DFT results

Sn$_{0.881}$Si$_{0.119}$O$_{2}$ in P4$_{2}$/mnm, no. 136, random-alloy phase
functional: r²SCAN
volume: 11.5 Å³/atom

monoclinic HfO$_{2}$ in P2$_{1}$/c, no. 14, (O$_\text{i}$–W$_\text{Hf}$) defect complex
functional: HSE
remark: the host may rearrange around W_Hf–O_i(-3)
net spin moment (charge -3): 3 μB